Calculated properties

trigonal KNaPdF6 (space group No. 149) by HSE06 hybrid DFT -> calculated least direct gap 4.67 eV, calculated band gap with spin-orbit coupling 4.62 eV
Sb2O2(Se2O5)(SeO3)2 (space group Pc) by HSE06 hybrid DFT -> calculated least direct gap 3.70 eV, calculated band gap with spin-orbit coupling 3.70 eV, calculated least direct gap with spin-orbit coupling 3.70 eV